{"formula": "monoclinic TlGe3SbTe5", "sg": "#8", "case": "I-for-Te substitution (site 3 of 5), 1/15 substitution", "xc": "r2SCAN meta-GGA", "energy of substitution [eV]": 0.35}
{"formula": "Sb6SeTe8", "case": "sheet", "xc": "HSE12", "computed largest eigenvalue gap in the neighborhood of the Fermi level [eV]": 1.123, "computed ε(lowest unoccupied) − ε(highest occupied) [eV]": 1.123}
{"formula": "BaSrF2", "case": "(11-20) film, approximately 9 Å thick, indexed in the ordered unit cell, with Ra on the outermost Ba sites", "xc": "HISS", "computed Eg [eV]": 0.00}
{"formula": "rhombohedral RbDyO2", "sg": "#166", "case": "Hf-for-Dy substitution, 1/7 substitution", "xc": "DFT (PBEsol)", "density of states within about 0.4 eV of the Fermi energy [states/eV per atom]": 0.944, "spin polarization P close to the Fermi level [%]": -99.93, "net spin magnetic moment per cell [Bohr magnetons]": 29, "maximum atom-resolved spin moment [Bohr magnetons]": 4.711}
{"formula": "hexagonal CaLaRh4In2(11-20) slab", "sg": "#187", "case": "slab thickness = 9.1 Å", "xc": "r2SCAN meta-GGA", "E_surf [J/m^2]": 1.11}
{"formula": "V5Mo", "sg": "P-3m1", "case": "neutral Mo vacancy, 36-atom cell", "xc": "DFT-LDA", "density of states within about 0.4 eV of the Fermi energy [states/eV per atom]": 1.446}
{"formula": "CrCuAl", "sg": "P4/nmm", "xc": "WC", "remark": "doubtful: it includes the strain energy of another functional's geometry", "ΔHf [eV/atom]": -0.17}
{"formula": "monoclinic K2CdN12", "sg": "#12", "case": "neutral O interstitial, 45-atom simulation cell", "xc": "r2SCAN meta-GGA", "net spin magnetic moment per cell [Bohr magnetons]": 2, "maximum atom-resolved spin moment [Bohr magnetons]": 0.872}